{"formula": "La2Ir4AgGe3", "sg": "P-4m2", "xc": "DFT (r2SCAN)", "D(EF) with spin-orbit interaction [per eV per atom]": 0.49}
{"formula": "MgAu8Ge2", "sg": "C2/m", "xc": "DFT (r2SCAN)", "D(EF) with spin-orbit interaction [per eV per atom]": 0.33}
{"formula": "MgIrAuZn", "sg": "Pmmm", "xc": "DFT (r2SCAN)", "D(EF) with spin-orbit interaction [per eV per atom]": 0.25}
{"formula": "CaLaIrGa", "sg": "Amm2", "xc": "DFT (r2SCAN)", "D(EF) with spin-orbit interaction [per eV per atom]": 0.63}
{"formula": "HfTi2Ga", "sg": "Cmcm", "xc": "DFT (r2SCAN)", "D(EF) with spin-orbit interaction [per eV per atom]": 0.91}
{"formula": "La4CoSn2", "sg": "I4/mmm", "xc": "DFT (r2SCAN)", "D(EF) with spin-orbit interaction [per eV per atom]": 0.48}
{"formula": "Rh2TaAl", "sg": "P4/mmm", "xc": "DFT (r2SCAN)", "D(EF) with spin-orbit interaction [per eV per atom]": 0.46, "cohesive energy with SOC [eV/atom]": 6.27}
{"formula": "Ti2Pd9Au", "sg": "P4/mmm", "xc": "DFT (r2SCAN)", "D(EF) with spin-orbit interaction [per eV per atom]": 0.47}